elementary step CH$_2$C(O)CHC(CH)O* → CH$_2$CCHC(CH)O* + O* at the Al/Ru-terminated (110) surface of RuAl
functional: r2SCAN+rVV10//rev-vdW-DF2
remark: not checked against measurements; the slab's lower magnetic state isn't used
reaction energy relative to isolated adsorbed species, without coadsorbate interactions: -0.44 eV